Calculated properties

Formula  System  Functional  Remark  Final-state (screening) part of the Zn 2p3/2 shift (relative to the substrate's own line) [eV]
hydroxylated wurtzite ZnO(0001), with 5.6 bridging OH per nm²  surface Zn atom (bonded to 3 O, and to O of the adsorbate; 1.2 Å below the adsorbate-free surface's top heavy atom) beside the adsorbed product of the step O-H* + AlMe2(OiPr) → O-AlMe(OiPr)* + CH4, coverage 0.92 per nm²  r2SCAN ΔSCF on r2SCAN+rVV10 geometries  its lab check passed, but had no case like this; the slab has an unscreened polarization field; the product may have lower forms  0.18